Calculated properties

With scalar-relativistic r2SCAN, we obtain for an isolated system of one neutral zinc atom and one neutral iodine atom (lowest state found, V(r)/(Z_1Z_2e²/4πε_0r)) (remark: not checked against measurements) a screening function at an interatomic distance of 1.3 Å of 0.00251, a screening function at an interatomic distance of 1.4 Å of 0.00175, a screening function at an interatomic distance of 1.5 Å of 0.00121, a screening function at an interatomic distance of 1.6 Å of 0.000805, a screening function at an interatomic distance of 1.8 Å of 0.000294 and a screening function at an interatomic distance of 2 Å of 2.46e-05.

With scalar-relativistic r2SCAN, we obtain for an isolated pair of neutral Cl and Tc atoms (lowest electronic state found, the interaction energy over the bare nuclei's repulsion) (remark: not checked against measurements; r2SCAN's free Tc atom has a configuration that isn't the lowest in CCSD(T)) a screening function at an interatomic distance of 1.5 Å of 0.00130, a screening function at an interatomic distance of 1.6 Å of 0.000636, a screening function at an interatomic distance of 1.8 Å of -0.000203 and a screening function at an interatomic distance of 2 Å of -0.000613.

With scalar-relativistic r2SCAN, we obtain for an isolated system of one neutral boron atom and one neutral phosphorus atom (lowest state found, V(r)/(Z_1Z_2e²/4πε_0r)) (remark: not checked against measurements) a screening function at an interatomic distance of 0.7 Å of 0.0532, a screening function at an interatomic distance of 0.8 Å of 0.0396, a screening function at an interatomic distance of 0.9 Å of 0.0289, a screening function at an interatomic distance of 1 Å of 0.0197, a screening function at an interatomic distance of 1.1 Å of 0.0120 and a screening function at an interatomic distance of 1.2 Å of 0.00599.

Calculations on an isolated system of one neutral sodium atom and one neutral xenon atom (lowest state found, V(r)/(Z_1Z_2e²/4πε_0r)) with scalar-relativistic r2SCAN (remark: not checked against measurements) yield a screening function at an interatomic distance of 0.2 Å of 0.245, a screening function at an interatomic distance of 0.25 Å of 0.189, a screening function at an interatomic distance of 0.3 Å of 0.151, a screening function at an interatomic distance of 0.4 Å of 0.0995, a screening function at an interatomic distance of 0.45 Å of 0.0810 and a screening function at an interatomic distance of 0.5 Å of 0.0668.